1. KLa<sub>2</sub>CuSe<sub>4</sub> (space group Cmcm, no. 63): r2SCAN+rVV10 magnetic moment 0.0 μB per atom
2. hafnium pyrophosphate (HfP<sub>2</sub>O<sub>7</sub>) (space group P2<sub>1</sub>/c, no. 14): r²SCAN magnetic moment 0.0 μB per atom
3. lanthanum cuprate (La<sub>2</sub>CuO<sub>4</sub>) (space group Cmce, no. 64): r2SCAN+rVV10 magnetic moment 0.0 μB per atom
4. ordered Hg<sub>0.75</sub>Zn<sub>0.25</sub>S (space group P-43m, no. 215): r2SCAN+rVV10 magnetic moment 0.0 μB per atom
5. ScIr<sub>2</sub>O<sub>6</sub> (space group P2<sub>1</sub>/m, no. 11): r²SCAN (remark: the magnetic order is undecided) magnetic moment 0.0 μB per atom
6. silver tungstate (Ag<sub>2</sub>WO<sub>4</sub>) (space group P-1, no. 2): r²SCAN magnetic moment 0.0 μB per atom
7. RbGaSe3 (space group P21/c): r2SCAN+rVV10 magnetic moment 0.0 μB per atom
8. RuAl<sub>2</sub> (space group I4/mmm, no. 139): r²SCAN magnetic moment 0.0 μB per atom
9. AuSi (space group Cmcm, no. 63): r2SCAN+rVV10 magnetic moment 0.0 μB per atom
10. PbNi<sub>7</sub>Ge<sub>12</sub>O<sub>32</sub> (space group Cm, no. 8): r2SCAN+U (remark: the magnetic order is undecided) magnetic moment 0.0 μB per atom
11. strontium stannate (SrSnO<sub>3</sub>) (space group R-3, no. 148): r²SCAN magnetic moment 0.0 μB per atom
12. NaMgP (space group P4/nmm, no. 129): r²SCAN magnetic moment 0.0 μB per atom
13. TbBiSe<sub>3</sub> (space group R3m, no. 160): r2SCAN+D4 (remark: 4f moments left out) magnetic moment 0.0 μB per atom
14. RhCd<sub>2</sub> (space group P4/mmm, no. 123): r2SCAN+rVV10 magnetic moment 0.0 μB per atom
15. BiIn<sub>2</sub>GaS<sub>6</sub> (space group P2<sub>1</sub>/m, no. 11): r2SCAN+rVV10 magnetic moment 0.0 μB per atom
16. Co<sub>23</sub>Rh<sub>24</sub>CdAs<sub>24</sub> (space group Pm, no. 6): r²SCAN (remark: the magnetic order is undecided) magnetic moment 0.2 μB per atom